{"formula": "ordered In0.5Al0.25Ga0.25Te0.5Se0.5", "sg": "P1, No. 1", "xc": "PET-MAD-S 1.6 (machine-learned potential)", "aggregate shear-wave velocity VS [km/s]": 1.522, "elastic-constant Debye temperature TD [K]": 162.0}
{"formula": "Mg3Hf4Zr2", "sg": "P-1, No. 2", "xc": "HSE06", "computed energy band gap [eV]": 0.00}